| Formula | Symmetry | System | Method | Result |
|---|---|---|---|---|
| MgCd2Se3 | Imm2 | (010) surface, 12.8 Å film | DFT-r2SCAN | surface energy γ 0.38 J/m2 |
| Sr2AsCl(11-20) | R-3m | 4.5 Å thick film | HISS | calculated min. direct gap 1.950 eV |
| Pt5Rh(110) | P4/mmm | 5.8 Å thick film | r2SCAN+SOC | electron work function 5.55 eV |
| In3Pd2PtY3 | P-62m | - | DFT-PBEsol | atomic volume 21.2 Å³/atom |